First-principles data

Within PBEsol with a finer k-mesh on r2SCAN+rVV10 geometries, a metal–ferroelectric–metal stack (Pca2_1 Hf0.5Zr0.5O2 (001) film, HfN (001) electrodes, short-circuited) (tFE = 8 cation layers, ordered cations, B1-HfN strained to the FE lattice, abrupt monodomain model, P vs. cubic fluorite) (remark: the same calculation in HSE06 missed its lab check; the film became distorted at an interface) is found to have a Φn (P pointing away from the interface) of 1.75 eV, an n-type Schottky barrier with polarisation pointing towards the interface of 0.83 eV, a Schottky barrier for holes ΦBp (P away from the contact) of 2.28 eV and a p-type Schottky barrier with polarisation pointing towards the interface of 3.19 eV.

Within TASK on r2SCAN+rVV10 geometries, the Ru(0001)/w-Al0.67Sc0.33N(0001)/Ru(0001) junction in short circuit (8 cation planes thick, ordered alloy with zigzag chains of the rarer cation, hcp Ru strained to fit the film, abrupt single-domain model, with 1/3 N removed for each outermost cation at its top interface, polarized away from the top interface) (remark: the same calculation in HSE06 missed its lab check) is found to have a Φn (P pointing away from the interface) of 1.67 eV, an n-type Schottky barrier with polarisation pointing towards the interface of 2.15 eV, a Schottky barrier for holes ΦBp (P away from the contact) of 2.30 eV and a p-type Schottky barrier with polarisation pointing towards the interface of 1.82 eV.

a HfO2(001) thin-film capacitor (monoclinic P21/c phase, Ru(0001) electrodes, short-circuited) (8 cation planes thick, clamped to the polar phase's lattice, twofold axis a along the polar phase's long axis, hcp Ru strained to fit the film, abrupt single-domain model) was studied in LDA on r2SCAN+rVV10 geometries (remark: the same calculation in HSE06 missed its lab check; the electrode is strained by up to 6.4%), where its mean electron SBH of the two contacts equals 1.12 eV and its (Φp,top + Φp,bottom)/2 equals 2.85 eV.

a shorted capacitor of polar (Pca21) Hf0.5Zr0.5O2 (001) between Ti-ended TiN(111) electrodes (8 cation planes thick, ordered alloy, rock-salt TiN strained to fit the film, abrupt single-domain model, polarization counted from cubic fluorite, with Hf in place of all the outermost cations at its top interface, polarized away from the top interface) was studied in TASK on r2SCAN+rVV10 geometries (remark: the same calculation in HSE06 missed its lab check; the film became distorted at an interface), where its Φn (P pointing away from the interface) equals 1.03 eV, its n-type Schottky barrier with polarisation pointing towards the interface equals 0.49 eV, its Schottky barrier for holes ΦBp (P away from the contact) equals 4.28 eV and its p-type Schottky barrier with polarisation pointing towards the interface equals 4.82 eV.

a shorted metal-ferroelectric-metal structure of Pca2_1 Hf0.5Zr0.5O2(001) with Mo(110) as top and bottom electrodes (8 cation planes thick, ordered alloy, bcc Mo strained to fit the film, single domain, polarization counted from cubic fluorite, with In in place of all the outermost cations and 1/2 O removed for each outermost cation at its top interface, polarized toward the top interface) was studied in PBEsol with a finer k-mesh on r2SCAN+rVV10 geometries (remark: the same calculation in HSE06 missed its lab check; an interface reacted), where its Φn (P pointing away from the interface) equals 1.46 eV, its n-type Schottky barrier with polarisation pointing towards the interface equals 2.04 eV, its Schottky barrier for holes ΦBp (P away from the contact) equals 2.59 eV and its p-type Schottky barrier with polarisation pointing towards the interface equals 2.01 eV.

Within PBEsol with a finer k-mesh on r2SCAN+rVV10 geometries, a shorted metal/ferroelectric/metal capacitor with a tetragonal PbTiO3 (001) film (space group P4mm) between a SrO-ended SrRuO3(001) bottom contact and an Au(001) top contact (17 cation layers ending in TiO2, cubic perovskite SrRuO3 and fcc Au coherently strained to the film, ideal abrupt interfaces, single-domain, P ↓) (remark: the same calculation in HSE06 missed its lab check; the top electrode is strained by up to 5.7%; sensitive to the k-mesh; carriers spilled into the film in r2SCAN+rVV10, so barriers and fields reflect a pinned band edge, not the interface) is found to have a Φn (P pointing away from the interface) of 0.89 eV, an n-type Schottky barrier with polarisation pointing towards the interface of -0.26 eV, a Schottky barrier for holes ΦBp (P away from the contact) of 0.72 eV and a p-type Schottky barrier with polarisation pointing towards the interface of 1.87 eV.

Within HSE06 band edges on the r2SCAN+rVV10 line-up, a shorted capacitor of tetragonal (P4mm) PbTiO3 (001) between Cr(001) electrodes (16 cation planes thick, ending in TiO2 below and PbO above, bcc Cr strained to fit the film, abrupt single-domain model, polarized toward the top interface) (remark: this method missed its lab check; carriers spilled into the film in r2SCAN+rVV10, so barriers and fields reflect a pinned band edge, not the interface) is found to have a Φn (P pointing away from the interface) of 0.85 eV, an n-type Schottky barrier with polarisation pointing towards the interface of 0.33 eV, a Schottky barrier for holes ΦBp (P away from the contact) of 2.08 eV and a p-type Schottky barrier with polarisation pointing towards the interface of 2.60 eV.

Within TASK on r2SCAN+rVV10 geometries, a short-circuited TiN(111)/Al0.67Sc0.33N(0001)/TiN(111) capacitor with a wurtzite film and Ti-terminated electrodes (8 cation planes thick, ordered alloy with zigzag chains of the rarer cation, rock-salt TiN strained to fit the film, single domain, with 1/3 F added for each outermost cation at its top interface, polarized away from the top interface) (remark: the same calculation in HSE06 missed its lab check; the electrode is strained by up to 5.6%; an interface reacted; a band edge is near the Fermi level in r2SCAN+rVV10, so carriers may spill into the film) is found to have a Φn (P pointing away from the interface) of 0.60 eV, an n-type Schottky barrier with polarisation pointing towards the interface of 2.12 eV, a Schottky barrier for holes ΦBp (P away from the contact) of 3.34 eV and a p-type Schottky barrier with polarisation pointing towards the interface of 1.82 eV.

the Mo(111)/wz-Al0.86B0.14N(0001)/Mo(111) heterostructure under short-circuit conditions (8-cation-plane alloy film, zigzag-chain minority-cation order, Mo (bcc) strained to match, abrupt contacts, single-domain state) was studied in LDA on r2SCAN+rVV10 geometries (remark: the same calculation in HSE06 missed its lab check), where its Φn (P pointing away from the interface) equals 2.80 eV, its n-type Schottky barrier with polarisation pointing towards the interface equals 2.08 eV, its Schottky barrier for holes ΦBp (P away from the contact) equals 1.67 eV and its p-type Schottky barrier with polarisation pointing towards the interface equals 2.39 eV.

a shorted capacitor of monoclinic (P21/c) Hf0.5Zr0.5O2 (001) between Ni(001) electrodes (8 cation planes thick, ordered alloy, clamped to the polar phase's lattice, twofold axis a along the polar phase's long axis, fcc Ni strained to fit the film, abrupt single-domain model) was studied in r2SCAN+rVV10 (remark: the same calculation in HSE06 missed its lab check), where its mean electron SBH of the two contacts equals 1.22 eV and its (Φp,top + Φp,bottom)/2 equals 3.13 eV.

the short-circuited CoSi2/o-Hf0.5Zr0.5O2/CoSi2 heterostructure (polar Pca2_1 phase, Si-terminated electrodes, all layers (001)-oriented) (8 cation planes thick, ordered alloy, fluorite-type CoSi2 strained to fit the film, abrupt single-domain model, polarization counted from cubic fluorite, with 1/2 O removed for each outermost cation at its top interface, polarized away from the top interface) was studied in LDA on r2SCAN+rVV10 geometries (remark: the same calculation in HSE06 missed its lab check; the electrode is strained by up to 5.1%), where its Φn (P pointing away from the interface) equals 1.43 eV, its n-type Schottky barrier with polarisation pointing towards the interface equals 1.30 eV, its Schottky barrier for holes ΦBp (P away from the contact) equals 2.55 eV and its p-type Schottky barrier with polarisation pointing towards the interface equals 2.68 eV.

a shorted metal-ferroelectric-metal structure of Pca2_1 Hf0.5Zr0.5O2(111) with Ru(0001) as top and bottom electrodes (6 cation planes thick, ordered alloy, hcp Ru strained to fit the film, abrupt single-domain model, polarization counted from cubic fluorite, with Sc in place of all the outermost cations and 1/2 O removed for each outermost cation at its top interface, polarized toward the top interface) was studied in PBEsol with a finer k-mesh on r2SCAN+rVV10 geometries (remark: the same calculation in HSE06 missed its lab check), where its Φn (P pointing away from the interface) equals 1.55 eV, its n-type Schottky barrier with polarisation pointing towards the interface equals 1.86 eV, its Schottky barrier for holes ΦBp (P away from the contact) equals 2.44 eV and its p-type Schottky barrier with polarisation pointing towards the interface equals 2.13 eV.